Formula	Symmetry	System	Theory	Remark	Result
orthorhombic LaYCo	Immm, orthorhombic	uniaxial strain ε = +0.8% along [100]	r2SCAN	without LO-TO splitting	highest phonon wavenumber at q = 0 (without LO–TO splitting) 179 cm^-1
ZrAu4Zn3	P4/mmm	-	PBEsol	-	lowest ω_opt(Γ) (< 0 if imaginary) 44.26 cm^-1
SrCdOTe	P63mc	-	vdW-DF2	-	harmonic average of the effective mass of holes over crystal directions 0.292 m₀; modulus of rigidity (Hill average) 18.40 GPa; VRH Young's modulus 47.96 GPa; c11 71.06 GPa; c12 32.25 GPa
trigonal K2GeSnBi2	P3m1, trigonal	-	r2SCAN	without LO-TO splitting	highest phonon wavenumber at q = 0 (without LO–TO splitting) 184 cm^-1
monoclinic Cd5ZnTe2S2Se2	Cm, monoclinic	-	Stillinger-Weber (force field)	-	modulus of rigidity (Hill average) 29.02 GPa; VRH Young's modulus 74.05 GPa; highest Γ-point phonon frequency of the simulation cell 398.8 cm^-1; energy relative to the composition-weighted average of Cd5ZnS4Se2 and Cd5ZnTe4Se2 in their Cm forms 22.70 meV atom⁻¹; Hill-averaged Poisson ratio 0.276; aggregate compressional wave velocity VP 4.117 km/s
hexagonal BaAg2Ge3	P6/mmm, hexagonal	-	PET-OMat-S (machine-learned potential)	-	c44 17.46 GPa; Hill-averaged Poisson ratio 0.323; aggregate compressional wave velocity VP 3.480 km/s; polycrystalline shear wave velocity 1.781 km/s; θD from the mean sound velocity 208.8 K
cubic TaRu3	Pm-3m, cubic	-	r2SCAN	-	volume 14.5 Å³ per atom
monoclinic AlVO4 (aluminium vanadate)	P2/c, monoclinic	-	r2SCAN	-	electron band mass 2.11 m₀